DFT results

At the mBEEF level, the (100) surface of GaAlAs2 (space group Imm2) (9.3 Å film) shows an ionization energy of 5.0 eV.
According to HISS, a (10-11)-oriented surface of ilmenite-type ZnTiO3 (space group R-3, #148) (t_film = 8.4 Å) has an ionization energy of 8.4 eV.